First-principles data

r²SCAN+rVV10 run on orthorhombic Sn3SbTe2 in Immm, no. 71 finished: shear modulus = 25 GPa, Young's modulus = 65 GPa
r²SCAN+rVV10 run on tetragonal Mg2HgCdSe4 in I-4, no. 82 finished: shear modulus = 15 GPa, Young's modulus = 42 GPa
r²SCAN+rVV10 run on orthorhombic Zn3Te2Se in Imm2, no. 44 finished: shear modulus = 27 GPa, Young's modulus = 69 GPa
r²SCAN+rVV10 run on orthorhombic Sc5As4Te in Immm, no. 71 finished: shear modulus = 60 GPa, Young's modulus = 147 GPa
DFT (r2SCAN) run on orthorhombic BaPdSb2 in Cmcm, no. 63 finished: shear modulus = 26 GPa, Young's modulus = 67 GPa
r²SCAN+U run on rhombohedral ScCr(BO3)2 in R-3, no. 148 finished: shear modulus = 101 GPa, Young's modulus = 257 GPa
DFT (r2SCAN) run on orthorhombic Sr5Ag2O8 in Immm, no. 71 finished: shear modulus = 30 GPa, Young's modulus = 79 GPa
DFT (r2SCAN) run on monoclinic ScTe5 in P2_1/c, no. 14 finished: shear modulus = 5 GPa, Young's modulus = 12 GPa
DFT (r2SCAN) run on Mg2ZnO3 in Immm finished: shear modulus = 110 GPa, Young's modulus = 274 GPa
DFT (r2SCAN) run on orthorhombic Mg3Ir2P2 in Cmcm, no. 63 finished: shear modulus = 46 GPa, Young's modulus = 121 GPa
DFT (r2SCAN) run on A15 Nb3Pt in Pm-3n finished: shear modulus = 87 GPa, Young's modulus = 231 GPa
r²SCAN+rVV10 run on LiH2PO4 in Pna21 finished: shear modulus = 21 GPa, Young's modulus = 52 GPa
DFT (r2SCAN) run on tetragonal LiCuGa2S4 in I-4, no. 82 finished: shear modulus = 31 GPa, Young's modulus = 81 GPa
r²SCAN+rVV10 run on Ca2InTaO6 in P21/c finished: shear modulus = 86 GPa, Young's modulus = 220 GPa
DFT (r2SCAN) run on tetragonal BiAlTeCl4 in I-4, no. 82 finished: shear modulus = 6 GPa, Young's modulus = 15 GPa
DFT (r2SCAN) run on InN in F-43m finished: shear modulus = 54.8 GPa, Young's modulus = 145 GPa
DFT (r2SCAN) run on orthorhombic NbV2C in Cmcm, no. 63 finished: shear modulus = 154 GPa, Young's modulus = 384 GPa
DFT (r2SCAN) run on monoclinic Li2Sn2Se3 in C2/c, no. 15 finished: shear modulus = 14 GPa, Young's modulus = 32 GPa
DFT (r2SCAN) run on CaHf3N4 in C2/m finished: shear modulus = 173 GPa, Young's modulus = 415 GPa
r²SCAN+rVV10 run on monoclinic NiBSe3 in C2/m, no. 12 finished: shear modulus = 25 GPa, Young's modulus = 64 GPa
DFT (r2SCAN) run on monoclinic Ag2CdSiTe3S in Cm, no. 8 finished: shear modulus = 15 GPa, Young's modulus = 40 GPa
DFT (r2SCAN) run on tetragonal Zr2Ni2In in P4/mbm, no. 127 finished: shear modulus = 65 GPa, Young's modulus = 168 GPa
DFT (r2SCAN) run on trigonal Sc2IrO6 in P321, no. 150 finished: shear modulus = 69 GPa, Young's modulus = 182 GPa
r²SCAN+rVV10 run on tetragonal Pd2SeS in P-4m2, no. 115 finished: shear modulus = 15 GPa, Young's modulus = 44 GPa